Simulation summary

## gas-phase reaction AsMe → As + Me
r2SCAN-D4//PBE0-D3(BJ) results
ΔH_diss(298 K) of the bond: 229.6 kJ mol⁻¹

## gas-phase reaction InCl2(OSiH3) → InCl2 + OSiH3
r2SCAN-D4//PBE0-D3(BJ) results
remark: not checked against measurements
ΔH_diss(298 K) of the bond: 332.9 kJ mol⁻¹